Ti2SnO6 (C2/c), gap: HSE06, wavelength: 2000, thickness: 500 by an independent-particle absorption spectrum (r²SCAN, shifted to HSE06's gap) => theoretical absorption onset offset E_onset − E_g 0.13 eV, refractive index n (λ = 2000 nm) 2.21, birefringence at 2000 nm 0.072
Ga1 Se1 (Pnnm, No. 58) by an independent-particle absorption spectrum (r²SCAN, shifted to HSE06's gap) => theoretical absorption onset offset E_onset − E_g 0.33 eV, birefringence at 589 nm 0.914, refractive index n (λ = 589 nm) 3.64; vs experimental value: Ga1 Se1 (phase not stated): size of the birefringence = 0.35 (at 1000 nm, approximate value), refractive index = 3 (at 514 nm)
In1 K1 Se1 (Pmn2₁, No. 31), gap: HSE06, wavelength: 589, thickness: 500 by an independent-particle absorption spectrum (r²SCAN+rVV10, shifted to HSE06's gap) => theoretical absorption onset offset E_onset − E_g 0.08 eV, refractive index n (λ = 589 nm) 3.17, birefringence at 589 nm 0.384
LiMgAuAl2O5 (P21/m) by an independent-particle absorption spectrum (r²SCAN, shifted to HSE06's gap) => theoretical absorption onset offset E_onset − E_g 0.62 eV, birefringence at 589 nm 0.406, refractive index n (λ = 589 nm) 2.31